Calculated properties

At the r²SCAN+rVV10 level, monoclinic GdSc22CrTe12Se24 (#6) shows a density of 4.80 g/cm³ and an energy above competing phases of 50 meV/atom.